Compound & System & Method & Remark & Initial-state Zn 1s binding-energy shift (relative to its element's mean in the defect-free film) [eV] & Initial-state Zn 1s binding-energy shift (relative to the same atom without the defect) [eV] \\
\hline
low-density a-InGaZnO4 (ρ = 5.53 g/cm³) & Zn atom (bonded to 4 O; 3.43 Å from the defect) at interstitial H (charge +1; as a hydroxyl; nearest metals Ga at 2.5 Å, In at 2.7 Å, In at 2.7 Å, In at 2.8 Å and Zn at 3.1 Å) & r²SCAN & not checked against measurements; a learned potential made the glass; without the cell's charged background, about 0.2 eV higher per unit of positive charge; with the core hole its sign may differ & -0.42 & 0.21 \\